Calculated properties

With HSE06 with spin–orbit coupling, we obtain for the junction between ZnO and Mg0.0625Cd0.1875Zn0.75O grown on ZnO(0001) (remark: this method failed a lab check: barrier for holes) a hole barrier from the first layer into the second of 0.0206 eV.
With a dielectric-dependent hybrid with spin–orbit coupling, we obtain for the junction between AgNbO3 and BiAl0.25Sc0.75O3 grown on LaAl0.75Sc0.25O3(001) a hole barrier from the first layer into the second of 0.0271 eV, a calculated first layer's gap of 2.03 eV and a calculated second layer's gap of 3.45 eV.
Calculations on the junction between K0.5Na0.5TaO3 and K0.5Na0.5SbO3 grown on LaGa0.25Sc0.75O3(001) with a dielectric-dependent hybrid with spin–orbit coupling yield a hole barrier from the first layer into the second of 0.245 eV, a calculated first layer's gap of 3.80 eV and a calculated second layer's gap of 1.76 eV.
With HSE06 with spin–orbit coupling, we obtain for the junction between GaN and In0.125Ga0.875N grown on In0.25Ga0.75N(0001) (remark: this method failed a lab check: barrier for holes) a hole barrier from the first layer into the second of 0.0153 eV.
Calculations on the junction between β-Al0.75Ga1.25O3 and β-Al0.5In0.5GaO3 grown on β-Ga2O3(010) with a dielectric-dependent hybrid with spin–orbit coupling (remark: this method failed a lab check: barrier for holes) yield a hole barrier from the first layer into the second of -0.212 eV.
Calculations on the junction between CaSn0.75Ge0.25O3 and Ca0.5Pb0.5Sn0.75Ge0.25O3 grown on SrTiO3(001) with a dielectric-dependent hybrid with spin–orbit coupling yield a hole barrier from the first layer into the second of -1.35 eV, a calculated first layer's gap of 4.74 eV and a calculated second layer's gap of 3.09 eV.
Calculations on Ge/In0.375Ga0.625As0.875P0.125 on GaAs(110) with HSE06 with spin–orbit coupling yield a hole barrier from the first layer into the second of 0.433 eV, a calculated first layer's gap of 0.711 eV and a calculated second layer's gap of 1.00 eV.
With HSE06 with spin–orbit coupling, we obtain for the junction between Al0.1875Ga0.8125N and In0.1875Al0.125Ga0.6875N grown on Al0.1875Ga0.8125N(0001) (remark: this method failed a lab check: barrier for holes) a hole barrier from the first layer into the second of -0.247 eV.
With HSE06 with spin–orbit coupling, we obtain for Ge/Zn0.875Mg0.125Se on Ge(110) a hole barrier from the first layer into the second of 1.65 eV, a calculated first layer's gap of 0.716 eV and a calculated second layer's gap of 2.43 eV.
Calculations on the junction between Si0.09375Ge0.90625 and Hg0.3125Zn0.6875S0.875Se0.125 grown on Ge(110) with HSE06 with spin–orbit coupling yield a hole barrier from the first layer into the second of 1.56 eV, a calculated first layer's gap of 0.749 eV and a calculated second layer's gap of 1.83 eV.
Calculations on the junction between Ge0.9375Sn0.0625 and GaAs0.875Sb0.125 grown on GaAs(110) with HSE06 with spin–orbit coupling yield a hole barrier from the first layer into the second of 0.505 eV, a calculated first layer's gap of 0.483 eV and a calculated second layer's gap of 1.07 eV.
With a dielectric-dependent hybrid with spin–orbit coupling, we obtain for the junction between CaZrO3 and La0.5Y0.5Sc0.5Lu0.5O3 grown on PrScO3(001) a hole barrier from the first layer into the second of -0.788 eV, a calculated first layer's gap of 6.12 eV and a calculated second layer's gap of 6.49 eV.
With a dielectric-dependent hybrid with spin–orbit coupling, we obtain for the junction between PbHfO3 and KTa0.75Nb0.25O3 grown on PbHfO3(001) a hole barrier from the first layer into the second of 0.590 eV, a calculated first layer's gap of 3.48 eV and a calculated second layer's gap of 3.20 eV.
With a dielectric-dependent hybrid with spin–orbit coupling, we obtain for β-Ga2O3/β-Al1.5In0.5O3 on β-Ga2O3(−201) (remark: this method failed a lab check: barrier for holes) a hole barrier from the first layer into the second of 0.0474 eV.
With HSE06 with spin–orbit coupling, we obtain for the junction between Ge and Hg0.125Zn0.875S0.3125Se0.6875 grown on GaAs(110) a hole barrier from the first layer into the second of 1.49 eV, a calculated first layer's gap of 0.711 eV and a calculated second layer's gap of 2.02 eV.
Calculations on the junction between Zn0.625Mg0.375S0.9375Te0.0625 and Al0.875Ga0.125As grown on Ge(110) with HSE06 with spin–orbit coupling yield a hole barrier from the first layer into the second of -1.09 eV, a calculated first layer's gap of 2.84 eV and a calculated second layer's gap of 1.96 eV.